DFT results

PBEsol gives Sb on the Te site in Ag2Mg3Te4 (space group P-43m, no. 215) (1 in 16) a substitution energy of 1.74 eV.

PBE+D2 predicts that Se substituting for N (site 3 of 4) in Si2GeN4 (space group P21/m) (1 in 16) (remark: doubtful: it includes the strain energy of another functional's geometry) has a substitution energy of 4.62 eV.

PBE+D3(BJ) gives P on the S site in antimony sulfobromide (SbSBr) (space group Pnma, no. 62) (1 in 8) a substitution energy of 2.02 eV.

SevenNet-0 (machine-learned potential) predicts that Re on the W site in a sheet of tungsten telluride (WTe2) (1 in 12) has a substitution energy of -0.01 eV.